Simulation summary

compound; space group; functional; result
Ba3Hf2VO9; C2/m; r2SCAN+U; "conduction-band effective mass along the bc-plane normal 1.2 mₑ; effective electron mass in the b direction 3.4 mₑ; c-axis electron effective mass 12 mₑ"
MnSbO4; Cmmm; r2SCAN+U; "c-axis electron effective mass 3.0 mₑ; electron effective mass m_e* along the a direction 25 mₑ; effective electron mass in the b direction 27 mₑ"
Ge3Te2Se; Pmmn; r2SCAN+rVV10; "effective electron mass in the b direction 0.15 mₑ; electron effective mass m_e* along the a direction 0.17 mₑ; c-axis electron effective mass 0.18 mₑ"
K2PrErS4; P2/m; r2SCAN+rVV10; "effective electron mass in the b direction 0.47 mₑ; effective mass of electrons at an angle of 7° to the normal of the (100) plane 0.56 mₑ; electron effective mass in a direction tilted 7 degrees from the c axis 0.81 mₑ"
CaSc2ZrO6; R3; r2SCAN; "effective mass of electrons in the (001) plane 3.7 mₑ; c-axis electron effective mass 8.8 mₑ"
CoSO4; P3121; r2SCAN+U; effective mass of electrons in the (001) plane 46 mₑ
K5LiAs2; P63/mmc; r2SCAN+rVV10; "effective mass of electrons in the (001) plane 0.20 mₑ; c-axis electron effective mass 0.19 mₑ"
x-Ca2SiO4; P21/c; r2SCAN; "electron effective mass in a direction tilted 37 degrees from the c axis 0.50 mₑ; effective mass of electrons at an angle of 37° to the normal of the (100) plane 0.53 mₑ; effective electron mass in the b direction 0.55 mₑ"
Al(SH)S; Cmc21; r2SCAN+rVV10; "electron effective mass m_e* along the a direction 0.22 mₑ; c-axis electron effective mass 0.63 mₑ; effective electron mass in the b direction 1.1 mₑ"
Tl2TbDySe4; P2/m; r2SCAN+rVV10; "effective electron mass in the b direction 0.55 mₑ; electron effective mass m_e* along the a direction 0.57 mₑ; electron effective mass perpendicular to the ab plane 4.5 mₑ"
Rb3Ho2SbTe6; C2/m; r2SCAN+rVV10; "electron mass 5° off the ab-plane normal 0.83 mₑ; electron effective mass along a direction 5° from [100] 1.6 mₑ; effective electron mass in the b direction 2.3 mₑ"
HfZrO4; P-4m2; r2SCAN; "effective mass of electrons in the (001) plane 0.75 mₑ; c-axis electron effective mass 2.8 mₑ"
BaSrHfZrO6; P21; r2SCAN; "effective electron mass in the b direction 0.44 mₑ; electron effective mass m_e* along the a direction 0.49 mₑ; c-axis electron effective mass 1.9 mₑ"
MgPtTeO6; P42nm; r2SCAN; "effective mass of electrons in the (001) plane 0.49 mₑ; c-axis electron effective mass 1.1 mₑ"
Bi2ZnMnO6; P4mm; r2SCAN+U; "effective mass of electrons in the (001) plane 3.8 mₑ; c-axis electron effective mass 0.54 mₑ"
Ca5Cu2Ir2O12; P1; r2SCAN; "electron mass 3° off the ab-plane normal 3.5 mₑ; electron effective mass along a direction 3° from [100] 5.2 mₑ"
RbAuSe; Cmcm; r2SCAN+rVV10; "c-axis electron effective mass 0.29 mₑ; effective electron mass in the b direction 0.33 mₑ; electron effective mass m_e* along the a direction 1.1 mₑ"
La2SeS2; P-3m1; r2SCAN+rVV10; "effective mass of electrons in the (001) plane 0.72 mₑ; c-axis electron effective mass 0.96 mₑ"
BaNi2F8; C2; r2SCAN+U; "effective mass of electrons at an angle of 7° to the normal of the (100) plane 2.3 mₑ; electron effective mass in a direction tilted 7 degrees from the c axis 5.2 mₑ; effective electron mass in the b direction 7.4 mₑ"
YAlSe3; Pm; r2SCAN+rVV10; "effective electron mass in the b direction 0.27 mₑ; electron effective mass in a direction tilted 8 degrees from the c axis 0.96 mₑ; effective mass of electrons at an angle of 8° to the normal of the (100) plane 1.6 mₑ"
AgF; P63/mmc; r2SCAN; "effective mass of electrons in the (001) plane 0.42 mₑ; c-axis electron effective mass 0.43 mₑ"
GaAl2P3; Cc; r2SCAN; "effective mass of electrons at an angle of 4° to the normal of the (100) plane 0.35 mₑ; effective electron mass in the b direction 0.36 mₑ; electron effective mass in a direction tilted 4 degrees from the c axis 0.38 mₑ"
BiCrHfO6; P42nm; r2SCAN+U; "effective mass of electrons in the (001) plane 0.94 mₑ; c-axis electron effective mass 1.5 mₑ"
C6H12N10O3; P-1; r2SCAN+rVV10; electron effective mass m_e* along the a direction 3.8 mₑ